| crystal | symmetry | lab value | method | remark | ΔE_f [eV atom⁻¹] |
|---|---|---|---|---|---|
| Sr₂Co₃O₃S₂ | Pbam | - | r²SCAN | not the ground state; doubtful: it includes the strain energy of another functional's geometry | -1.6 |
| Ca2CrO3Cl | P4/nmm | - | HSE06+D3(BJ) | doubtful: it includes the strain energy of another functional's geometry | -2.8 |
| B20 RuGe | - | - | GGA-PBEsol | - | -0.3 |
| Al₈N₄P₂SbAs | Cm | - | HSE | - | -0.7 |
| PbS | I4/mmm | PbS (Fm-3m): formation enthalpy = -100.4 kJ/mol, or -0.5203 eV/atom (298 K) | rev-vdW-DF2 | - | -0.7 |
| Tl₂MnF₅ | P4/mmm | - | rSCAN | doubtful: it includes the strain energy of another functional's geometry | -2.4 |
| Ti₆GaSi | P6̄m2 | - | MS2 | - | -0.4 |
| MnNi7 | P-6m2 | - | HSE | doubtful | -0.1 |
| TiPt3Ag2 | Cmmm | - | r²SCAN | - | -0.4 |
| La₄Ir₃Ge | Pmm2 | - | GGA-PBEsol | - | -0.7 |
| Ga₃Al₄BN₈ | P3m1 | - | PET-OMat-S (machine-learned potential) | - | -0.9 |
| Mg₆SnO₈ | Fm3̄m | - | MS0 | doubtful: it includes the strain energy of another functional's geometry | -2.7 |
| PdNiSn₄ | P4/mmm | - | SevenNet-l3i5 (machine-learned potential) | - | -0.3 |
| TaNbPdSe₆ | Cm | - | rev-vdW-DF2 | doubtful: it includes the strain energy of another functional's geometry | -0.7 |
| FePt₃Ni₃ | R3m | - | r²SCAN | doubtful: it includes the strain energy of another functional's geometry | -0.1 |
| Ti2FePt | P4/mmm | - | mBEEF | - | -0.7 |